When Ta3VWCr in Imm2, No. 44 is calculated with rVV10, the density of states within about 0.4 eV of the Fermi level is 1.067 states/eV per atom.

When MgNb2Rh3 in P4/mmm, No. 123 is calculated with HSE06, the bulk modulus is 178 GPa.

We ran HSE06 on CuAgGa4As2Te4 in C222, No. 21 and found that its volume is 27 Å³/atom.

When RuPtNiAl3 in P4mm is calculated with LDA, the computed band gap is 0.0 eV.

We ran HSE06 on KNa4CuO2Se in P4/mmm (+3% uniaxial strain along [001], other dimensions held) and found that its computed smallest direct gap is 2.756 eV.

We ran r2SCAN on Al2AuZn3 in R-3m, No. 166 and found that its density is 7.753 g/cm³, its mean distance to the nearest neighbour is 2.702 Å, its lattice constant a is 5.104 Å, its lattice constant c is 12.73 Å and its mean distance from the Al site to its 16 nearest neighbours is 3.045 Å.

When Ag2CoSn in P63/mmc, No. 194 is calculated with BLYP (remark: doubtful: it includes the strain energy of another functional's geometry), the formation energy is 0.4 eV/atom.

We ran r2SCAN on TaNbRuCu in P2/m, No. 10 and found that its density of states within about 0.2 eV of the Fermi level is 0.690 states/eV per atom, its mean Fermi velocity is 4.882 10⁵ m/s, its Drude plasma energy (mean over directions) is 5.864 eV and its resistivity times mean free path, ρλ (mean over directions) is 8.378 10⁻¹⁶ Ω m².